Calculated properties

Formula & Space group & System & Theory & Remark & Result \\
\hline
C & Fd-3m & Be on C's site next to Sn on C's site, charge -1, spin 1/2, about C3v symmetry, nucleus: C with 4 C at 1.52 to 1.54 Å, 3.51 Å from the atom with the most spin, mean of 3 alike & DD-PBE0 on HSE06 geometries & - & ¹³C isotropic hyperfine parameter a_iso 35.3 MHz; b(¹³C) (where A∥ = a + 2b) 2.56 MHz; site spin magnetisation (Voronoi-cell integration) 0.024 electrons \\
3C-carborundum & F-43m & Ag_Si, 3C polytype, charge +1, spin 1, about C3v symmetry, nucleus: C with 4 Si at 1.88 to 1.89 Å, 2.91 Å from the atom with the most spin, mean of 6 alike & DD-PBE0 on HSE06 geometries & - & ¹³C isotropic hyperfine parameter a_iso 6.60 MHz; b(¹³C) (where A∥ = a + 2b) 2.31 MHz; site spin magnetisation (Voronoi-cell integration) 0.041 electrons \\
beta-Si3N4 & P63/m & C on N's site next to Mg on Si's site, charge 0, spin 1/2, on the N site with 3 Si at a mean 1.73 Å, about C1 symmetry, nucleus: C with 1 N at 1.53 Å, 2 Si at 1.91 Å and 1 Mg at 2.27 Å, part of the defect and with the most spin & r2SCAN on HSE06 geometries & in a test radical the isotropic part was over 25% off the all-electron value & ¹³C isotropic hyperfine parameter a_iso 146 MHz; b(¹³C) (where A∥ = a + 2b) 69.1 MHz \\